DFT results

Compound	Symmetry	experimental value	Functional	Shear modulus [GPa]	Tensile modulus [GPa]	Poisson ratio	Density [g/cm³]	B [GPa]	A^U
Ag2AlCr2S6	C2/m, #12	-	r2SCAN meta-GGA	16.0	44.4	0.38	4.00	62.8	39
CuSe4Te	P2/c, #13	-	r2SCAN+rVV10	15.2	39.9	0.31	5.54	34.4	0.46
BaPd3O4	Pm-3n	-	r2SCAN meta-GGA	71.6	187	0.30	8.11	159	0.08
CaCoP2Rh	I-4m2, #119	-	r2SCAN meta-GGA	81.7	200	0.22	5.85	119	0.10
ScNi3Al9	R32	-	r2SCAN meta-GGA	87.8	211	0.20	3.84	117	0.02
BFeH5NO9P2	P2_1/c, #14	density = 2.618 g/cm³ (monoclinic, calculated from X-ray cell)	r2SCAN+U	28.7	71.0	0.24	2.60	34.7	2.6
LuIn3	Pm-3m	-	r2SCAN meta-GGA	24.7	65.4	0.33	9.09	62.4	0.02
ordered GeSe0.5S0.5	Pmc2_1, #26	-	r2SCAN+rVV10	22.1	53.1	0.20	4.75	26.0	1.5